{"formula": "interstitial H in amorphous Ga-Zn oxide (Ga:Zn = 1:1)", "case": "charge +1, as a hydroxyl whose O is bonded to Ga at 1.90 Å, Zn at 2.02 Å, with the next O 1.85 Å from H", "xc": "DFT (r2SCAN)", "remark": "a learned potential made the glass; this method's wavenumbers just missed their lab check", "harmonic O–H stretch wavenumber [cm-1]": 3569, "d(O–H) [Å]": 0.973, "H Bader charge [e]": 0.60}
{"formula": "Si-Si bond cleavage in Si(OH)3-SiH2OH (a cluster model of silicon) by HF in aqueous solution", "case": "microsolvated by 3 extra waters, 1 mol/L etchant, associative route", "xc": "ωB97M-V/SMD//B3LYP-D4", "remark": "this method missed its lab check", "gas-phase electronic energy term in the Gibbs free energy barrier ΔG‡ at 25 °C [kJ/mol]": 5.8, "implicit solvation contribution to the free energy barrier at 25 °C [kJ/mol]": 1.3, "ZPE correction to the activation free energy at 25 °C [kJ/mol]": 15.5, "thermal enthalpy term in the activation free energy at 25 °C [kJ/mol]": -4.8, "-TΔS term in the Gibbs free energy barrier at 25 °C [kJ/mol]": 61.1}
{"formula": "C in place of one Ni atom 4.3 Å below the Al-terminated NiAl(100) surface", "case": "C relaxes off the site", "xc": "rev-vdW-DF2", "remark": "this method missed its lab check on pure metals; the clean slab may be magnetic; run without spin, though it may be magnetic", "substitutional defect formation energy E_f (μ_C from gas-phase CH4 minus 2 H2, μ_Ni from the ferromagnetic elemental solid) [eV]": 4.45}
{"formula": "solid Ga(NMe3)H3", "case": "molecular crystal, space group R3", "xc": "rev-vdW-DF2", "remark": "this method missed its lab check on differences between like compounds; melting and decomposition are ignored; this method overstates metal-organics' vapor pressures, on average over tenfold; this functional's sublimation energies depend on the pseudopotentials", "vapour pressure at -50 °C expressed as log₁₀(p/Pa)": -0.7, "vapour pressure at 0 °C expressed as log₁₀(p/Pa)": 1.9, "vapour pressure at 25 °C expressed as log₁₀(p/Pa)": 2.9, "vapour pressure at 50 °C expressed as log₁₀(p/Pa)": 3.7, "solid–vapour equilibrium temperature at 1 Torr [K]": 278}
{"formula": "product complex of the gas-phase protolysis Cu(hfac)(vtms) + HCl → Cu(vtms)Cl + Hhfac", "case": "singlet; Hhfac: hexafluoroacetylacetone (enol), hfac: hexafluoroacetylacetonate, vtms: vinyltrimethylsilane, SiC5H12", "xc": "PBE0-D3(BJ)//ωB97X-D3(BJ)", "remark": "not checked against measurements", "enthalpy change from the free reactants at 298 K [kJ/mol]": -26.4}
{"formula": "methylated amorphous SiO2 (a model of SiOCH), with 2.8 Si-CH3 and 1.4 OH per nm²", "case": "reaction O-H* + TiI4 → O-TiI3* + HI, 1.45 nm² cell", "xc": "optB88-vdW//r²SCAN+rVV10", "remark": "r2SCAN+rVV10 missed its lab check on barriers; one patch of a glass that a learned potential made; the slab may have a lower form", "activation barrier from the adsorbed state [eV]": 0.52, "transition-state energy relative to the separated reactants [eV]": -0.27}
{"formula": "Te–Lu pair (neutral atoms, isolated)", "case": "projectile: Lu, target: Te at rest, energy: lab frame, scattering: classical, potential: repulsive part, state: lowest found", "xc": "scalar-relativistic r²SCAN", "remark": "not checked against measurements", "nuclear stopping power per unit atomic number density at 237 eV [eV Å²]": 656, "nuclear stopping power per unit atomic number density at 711 eV [eV Å²]": 1250, "nuclear stopping power per unit atomic number density at 2371 eV [eV Å²]": 2370, "nuclear stopping power per unit atomic number density at 7114 eV [eV Å²]": 4000}
{"formula": "clean W(110) surface", "case": "reaction Ru(tmm)(CO)3 → C7H5O3Ru* + H* (by C-H scission; Ru(tmm)(CO)3 = tricarbonyl(trimethylenemethane)ruthenium) at a full inhibitor layer of butanethiol (bound by BuSH → C4H9* + S* + ½ H2; 2.7 per nm²), less one molecule per cell,, 1.48 nm² slab cell, gas phase at 10 Pa", "xc": "transition-state theory on r²SCAN+rVV10", "remark": "not checked against measurements; a lower path may exist; from a constrained structure, not a true saddle; other bonds change too; the inhibitors move aside, over an unknown barrier; the top may be a constrained point on the way into the layer; with estimated vibrations", "log10 of the attempt frequency for reaction from the adsorbed state in s⁻¹ at 250 °C": 13.5, "log10 of the first-order rate constant for reaction of the adsorbed species, in s⁻¹, at 250 °C": -16.6}
{"formula": "hydrogen-covered (0001) surface of 4H-SiC", "case": "neutral O atom on C's site, periodic cell with a 0.98 nm² cross section", "xc": "r²SCAN+rVV10", "remark": "includes a rearrangement of the surface; its k-points omit Γ, so the gap may be too wide", "highest occupied level of the slab (with O in the second atomic layer, relative to vacuum) [eV]": -4.68, "lowest unoccupied level of the slab (with O in the second atomic layer, relative to vacuum) [eV]": -3.30, "highest occupied level of the slab (with O in the fourth atomic layer, relative to vacuum) [eV]": -4.91, "lowest unoccupied level of the slab (with O in the fourth atomic layer, relative to vacuum) [eV]": -3.32}
{"formula": "decomposition of surface-bound P2 to 2 surface-bound phosphorus atoms on the Ir(211) facet", "xc": "harmonic transition-state theory on optB88-vdW//rev-vdW-DF2", "remark": "the same calculation in rev-vdW-DF2 missed its lab check on barriers", "log10 of the site-normalized backward rate constant in s⁻¹ at unit coverages, 300 °C": 0.1}
{"formula": "gas-phase dissociation GeH2(OMe)2 → GeH2(OMe) + OCH3", "xc": "B2GP-PLYP-D3(BJ)//ωB97X-D3(BJ)", "remark": "not checked against measurements", "bond cleavage energy at 0 K [eV]": 3.93}
{"formula": "gaseous Rh(C5Me5)(CO)", "case": "name: carbonyl(pentamethylcyclopentadienyl)rhodium", "xc": "B2GP-PLYP-D3(BJ)//ωB97X-D3(BJ)", "remark": "not checked against measurements; a ground state's spin is unsure", "first vertical ionization energy [eV]": 6.21, "adiabatic IE [eV]": 6.06, "EA_vert [eV]": 1.00, "EA (adiabatic) [eV]": 1.32}
{"formula": "Si(100)-(2×1) slab with one OH at the same end of every dimer in a row and one H at the opposite end", "case": "surface O atom (bonded to H and Si, and to Mo of the adsorbate; donating an H bond to O; level with the adsorbate-free surface's top heavy atom) beside intact adsorbed MoO2Cl2, surface concentration Γ = 0.85 nm⁻²", "xc": "r²SCAN ΔSCF on r²SCAN+rVV10 geometries", "remark": "its lab check passed, but had no case like this; at best metastable, as a reacted form is lower", "O 1s core ionization energy (relative to the vacuum level of the surface with no adsorbate, calibrated using one experimental peak) [eV]": 537.28}
{"formula": "clean (10-10) surface of AlN", "case": "surface Al atom (bonded to 3 N, and to Cl of the adsorbate; level with the adsorbate-free surface's top heavy atom; Al-N 1.79 to 1.90 Å, Al-adsorbate Cl 2.32 Å; one of 2 alike) beside intact adsorbed TiCl4, surface concentration Γ = 1.08 nm⁻²", "xc": "r²SCAN ΔSCF on r²SCAN+rVV10 geometries", "remark": "its lab check passed, but had no case like this; partly dissociated, with a bond stretched by over 18%", "Al 2p3/2 relative binding energy (substrate line set to zero) [eV]": 0.47, "ΔBE_initial(Al 2p3/2) vs. substrate peak [eV]": 0.36, "screening component of the substrate-referenced aluminum 2p3/2 binding-energy shift [eV]": 0.11}
{"formula": "intermediate in the aqueous oxidation of the Si-Si bond of SiH(SiH3)F-SiH3 (a cluster model of silicon) by H2O2", "case": "3 further explicit waters, etchant at 1 mol/L, multistep oxidation; at this point: adduct", "xc": "B3LYP-D4/C-PCM", "internuclear distance of the scissile Si–Si bond to the leaving group [Å]": 2.354, "interatomic distance between Si and O in the new bond [Å]": 1.938, "bond angle between the newly attached and departing groups [°]": 92}
{"formula": "cleavage of the Zr–O bond by aqueous HF2⁻ in the Zr(OH)3-OZr(OH)3 cluster model of ZrO2", "case": "3 additional explicit water molecules, 1 M etchant, pathway in which the metal first binds the incoming group", "xc": "ωB97M-V/C-PCM//B3LYP-D4", "remark": "this method missed its lab check; includes the metal's uptake of water; the metal may hold too few waters; forms with a further bridge, which can be much lower, were left out", "Gibbs free energy of the reactant complex relative to the separated reactants at 25 °C [kJ/mol]": -43.4, "ΔG_TS1 relative to the sum of the isolated reactants (Zr–F bond making, T = 25 °C) [kJ/mol]": -41.5, "ΔG of the first intermediate (bond unbroken, new non-aqua ligand on the metal) vs. separated reactants at 25 °C [kJ/mol]": -131.4, "ΔG_TS2 relative to the free reactants (Zr-F bond forming, T = 25 °C) [kJ/mol]": -89.4, "ΔG of the second intermediate vs. separated reactants (bond intact, new ligand other than H2O on the metal, 25 °C) [kJ/mol]": -170.7, "ΔG(separated reactants → TS3) at 25 °C with 2 H transfers in TS3 [kJ/mol]": -120.8}
{"formula": "nickel interstitial in amorphous Al2O3", "case": "net charge +2, Fermi energy at midgap, cell average over ground-state sites", "xc": "PBEsol on r²SCAN geometries", "remark": "not checked against measurements; a learned potential made the glass; the glass settled further in some cells; this method may prefer other sites", "formation energy with μ_Ni = E(bulk Ni) [eV]": 2.27, "solution energy relative to an isolated Ni atom [eV]": -3.19}
{"formula": "wurtzite ZnO", "sg": "P63mc", "case": "interstitial He, in the lowest form on its migration path", "xc": "DFT (r2SCAN)", "remark": "not checked against measurements", "defect relaxation volume for q = 0 [Å³]": 3.1}
{"formula": "tetragonal PbTiO3", "sg": "P4mm", "case": "P on Pb's site", "xc": "DFT (r2SCAN)", "closest phosphorus–oxygen distance, charge state +3 [Å]": 1.45, "off-center distance of the P dopant, charge state +3 [Å]": 1.02, "closest phosphorus–oxygen distance, charge state +1 [Å]": 1.66, "off-center distance of the P dopant, charge state +1 [Å]": 0.89, "closest phosphorus–oxygen distance, charge state 0 [Å]": 1.66, "off-center distance of the P dopant, charge state 0 [Å]": 0.89}
{"formula": "gaseous Ti(NH2)2⁻", "case": "doublet, anion of: diamidotitanium", "xc": "r²SCAN-D4//ωB97X-D3(BJ)", "ΔE_elec (quartet − doublet) [eV]": 0.28}
{"formula": "a-Si3N4 surface bearing 4.3 NH2 groups and 4.3 NH groups per nm²", "case": "reaction N-H* + Ru(EtCp)(dmpd) → N-Ru(EtCp)* + Hdmpd (Ru(EtCp)(dmpd) = (2,4-dimethylpentadienyl)(ethylcyclopentadienyl)ruthenium) at a full inhibitor layer of acetic acid (bound by AcOH + NH2* → C2H3O2* + NH3; 4.3 per nm²), 1.16 nm² slab cell, gas phase at 10 Pa", "xc": "transition-state theory on ωB97M-V//r²SCAN+rVV10", "remark": "not checked against measurements; its edge-sharing tetrahedra may be unusually reactive; one patch of a glass that a learned potential made; the slab has a lower form; with estimated vibrations", "Arrhenius activation energy for product desorption into the gas phase at 250 °C [eV]": 1.03, "log10[k_des(product) (s⁻¹)] at 250 °C": 10.1}
{"formula": "a Si dangling bond (backed by two N and one O) near the interface of Si4O5N2 on Si(001)", "case": "4.1 Å into the amorphous Si4O5N2 from interface 1, total charge 0, reaction: Si-F + H2O → Si-OH + HF", "xc": "RPBE", "remark": "one path at one site in one model; an end point may not be fully relaxed; the path dips below its end; the products have a lower arrangement; not checked against measurements", "reverse barrier [eV]": 0.94, "E_FS − E_IS [eV]": 0.73}
{"formula": "O-covered Mo(110) (0.50 ML, threefold sites, 2×1)", "case": "C atom (bonded to 2 H and C, and to 3 Mo of the surface) of intact adsorbed C2H4, surface concentration Γ = 0.89 nm⁻²", "xc": "r²SCAN ΔSCF on r²SCAN+rVV10 geometries", "remark": "not checked against measurements; a bond of the surface opens", "C 1s core-level shift relative to C bonded to 2 H and one C in gas-phase C2H4 after adding the work function of the adsorbate-free surface [eV]": -1.77, "C 1s BE shift due to initial-state effects (reference: C attached to 2 H and one other C in an isolated C2H4 molecule, after addition of the work function of the surface without adsorbate) [eV]": 1.81, "screening contribution to the C 1s binding energy shift with respect to C bound to 2 H and C in gaseous C2H4 (adsorbate-free surface work function added) [eV]": -3.58}
{"formula": "bare Cu(111)", "case": "I atom (bonded to 3 Cu of the surface) of reacted HI (split into I (on Cu) and H (on Cu)), coverage 1.14 per nm²", "xc": "RPBE ΔSCF on r²SCAN+rVV10 geometries", "remark": "its lab check passed, but had no case like this; other products may be lower", "binding energy of the I 3d5/2 photoemission line (zero at the Fermi level, calibrated using one measured line) [eV]": 619.49}